Calculated properties

With HSE06, we obtain for B9 O1 (space group C2/m, No. 12) a computed band gap of 3.3 eV.
With r2SCAN, we obtain for AgInS2 (space group Pna21) a net magnetic moment of 0.0 μB/atom.
Calculations on F6 Rb2 Sc1 Tl1 (space group F-43m, No. 216) with r2SCAN0 yield a formation energy of -3.4 eV/atom.
Calculations on Cs2 Ni1 O3 (space group P-1, No. 2) with r2SCAN+U yield a volume of 22 Å³/atom.
With r2SCAN, we obtain for europium trifluoride (EuF3) (space group P6_3/m, No. 176) a computed band gap of 0.8 eV.
Calculations on Al1 Sb3 Zr5 (space group P6_3/mcm, No. 193) with r2SCAN yield a density of 7.37 g/cm³, a cohesive energy of 5.21 eV/atom and a states at Fermi level of 0.46 per eV per atom.
With r2SCAN+rVV10, we obtain for As1 Cr1 Te3 (space group P2_1/m, No. 11) a largest atomic moment of 3.22 μB, a magnetisation of 0.00 T and a lead of parallel spins over the best other order of -1 meV per magnetic atom.
Calculations on GdIr (space group Cmcm) with r2SCAN (remark: the magnetic order is undecided) yield a largest atomic moment of 7.06 μB, a magnetisation of 0.00 T, a size of the spin polarisation at Fermi level of 0.0 % and a lead of parallel spins over the best other order of -3 meV per magnetic atom.